DFT results

When PbSe (lead(II) selenide) [Cmcm] is calculated with rVV10, the E − E_rocksalt is 54.94 meV/atom.
When GeTe [Ibam] is calculated with r²SCAN+rVV10, the E − E_rocksalt is 129.0 meV/atom.
When NbN (niobium mononitride) [P6_3mc] is calculated with r²SCAN+rVV10 (remark: doubtful: it includes the strain energy of another functional's geometry), the E − E_rocksalt is 230.7 meV/atom.
When YN [P4/nmm] is calculated with LDA (VWN) (remark: doubtful: it includes the strain energy of another functional's geometry), the E − E_rocksalt is 499.3 meV/atom.
We ran r²SCAN on B2 silver(I) bromide and found that its E − E_rocksalt is 179.8 meV/atom.
We ran r²SCAN on wurtzite LiF [P63mc] and found that its E − E_rocksalt is 37.04 meV/atom.
When GeS [Ibam] is calculated with PET-MAD-S 1.6 (machine-learned potential) (remark: doubtful: it includes the strain energy of another functional's geometry), the E − E_rocksalt is -20.55 meV/atom.
When zinc-blende strontia is calculated with PBE+D3, the E − E_rocksalt is 192.2 meV/atom.
When AgCl [P63mc] is calculated with MACE-MPA-0 (machine-learned potential), the E − E_rocksalt is -25.29 meV/atom.
When SnTe [P63/mmc] (started as wurtzite) is calculated with r²SCAN, the E − E_rocksalt is 151.4 meV/atom.
When B1 ferrous oxide (started as I4/mmm) is calculated with BLYP (remark: doubtful: it includes the strain energy of another functional's geometry), the E − E_rocksalt is -0.01 meV/atom.
When wurtzite AlSb [P63mc] (started as wurtzite) is calculated with LDA (remark: doubtful: it includes the strain energy of another functional's geometry), the E − E_rocksalt is -139.1 meV/atom.